First-principles data

one-shot HSE06 on r²SCAN+rVV10 orbitals and geometries predicts that a free-standing (111) film of 5 cation layers cut from polar orthorhombic (Pca21) Hf0.5Zr0.5O2 (polar axis c, Hf and Zr in alternate planes, at -1.5% biaxial strain, bare) (remark: not checked against measurements; the k-mesh can miss a band edge) has an electron affinity (from the bulk band edge, polarization's positive face) of 1.24 eV and an electron affinity (from the bulk band edge, polarization's negative face) of 3.40 eV.
one-shot HSE06 on r²SCAN+rVV10 orbitals and geometries gives an unsupported 6-cation-layer (010) slab cleaved from ferroelectric o-HfO2 (Pca21) (polar axis c, with 1 H2O taken up on each face per 26 Å² cell) (remark: not checked against measurements; sensitive to the arrangement of H; the k-mesh can miss a band edge) an electron affinity (from the bulk band edge, mean of both faces) of 1.45 eV.
one-shot HSE06 on r²SCAN+rVV10 orbitals and geometries predicts that an unsupported 5-cation-layer (111) slab cleaved from ferroelectric o-ZrO2 (Pca21) (polar axis c, with 1 NH3 taken up on each face per 46 Å² cell) (remark: not checked against measurements; sensitive to the arrangement of H; the k-mesh can miss a band edge) has an electron affinity (from the bulk band edge, polarization's positive face) of 0.48 eV and an electron affinity (from the bulk band edge, polarization's negative face) of 1.89 eV.